First-principles data

Formula, Space group, System, Theory, Remark, Result
Al2As3In2Sb, "C2, monoclinic", -, DFT-r2SCAN, -, calculated band gap E_g 0.98 eV
S2SeTeZn4, "P-4m2, tetragonal", "m/n superlattice, m = 1, n = 1", DFT-PBEsol, -, volume 22.0 Å³/atom
CuFeNi3Y, "P-6m2, hexagonal", -, MACE-MPA-0 (machine-learned potential), -, formation enthalpy -0.23 eV/atom
Br6MgSn2, "P-31m, trigonal", -, DFT (LDA), -, a-axis length 7.020 Å; c lattice constant 6.208 Å; theoretical density 4.646 g/cm³; average distance from each atom to its closest neighbor 2.715 Å; mean separation ⟨d⟩ between bromine and its 3 closest neighbors 2.837 Å
InGaSTe, -, sheet, DFT-HSE06, doubtful, EA 3.35 eV
BiSbSe2Te, -, "two-dimensional crystal, 180°-twisted bilayer, Se-on-Sb stacking", PBE0@PBE, -, EA 4.22 eV
Sb2Se2Te, -, "two-dimensional crystal, parallel-stacked bilayer, Se on top of Se", PBE+D3(BJ), -, VBM depth below vacuum 5.23 eV
Pb2S2SeSn2Te, "Pm, monoclinic", "m/n superlattice, m = 2, n = 2", mBJ, -, calculated band gap E_g 0.73 eV
Cd4MgN4Zn, "P4/mmm, tetragonal", "m/n superlattice, m = 1, n = 1", DFT-PBEsol, -, calculated band gap E_g 0.00 eV
PtTe2, -, sheet, HSE06@PBE, -, calculated band gap E_g 0.97 eV
GeNbSi3Ta2Zr, "Pm, monoclinic", "m/n superlattice, m = 1, n = 1", DFT-PBEsol, -, volume 16.4 Å³/atom
BiNi3SbSn2, "Pm, monoclinic", "m/n superlattice, m = 2, n = 2", DFT-PBEsol, -, formation enthalpy -0.20 eV/atom
ClCsI2Sn, "Pmmm, orthorhombic", -, DFT-PBEsol, -, CBM effective mass 0.78 m_e
GaSe, -, "two-dimensional crystal, 180°-twisted bilayer, Se-on-Ga stacking", r2SCAN+D3(BJ), -, calculated minimum direct band gap 2.102 eV
Co2Cu2N, "P4/mmm, tetragonal", -, DFT-PBE, -, volume 11.0 Å³/atom
CsSnClIBr, Pmmm, 2 + 2 superlattice, DFT-PBEsol, -, CBM effective mass 0.90 m_e
SeSnTe, -, two-dimensional crystal, revPBE+D3(BJ), -, N(E) within ~0.2 eV of E_F 0.385 states/eV per atom
AsBrZn2, -, two-dimensional crystal, r2SCAN+rVV10, doubtful, EA 3.97 eV
BaO6SrTi2, "P4mm, tetragonal", "m/n superlattice, m = 2, n = 2", rigid-ion Morse (force field), doubtful, volume 12.5 Å³/atom
AlAsGaN, "Pmm2, orthorhombic", -, PBE+D3, -, N(E) within ~0.4 eV of E_F 0.154 states/eV per atom
CoCu2Ni, "P4mm, tetragonal", -, DFT-PBE, -, volume 11.4 Å³/atom
As4BaCd4Sr, "P-3m1, trigonal", "m/n superlattice, m = 1, n = 1", DFT-PBE, -, volume 27.4 Å³/atom
NbMoCr2Al2C2, P3m1, 2 + 2 superlattice, PET-OMat-S (machine-learned potential), -, volume 12.7 Å³/atom
HfHgO3, "R-3c, rhombohedral", -, DFT-PBEsol, -, formation enthalpy -2.26 eV/atom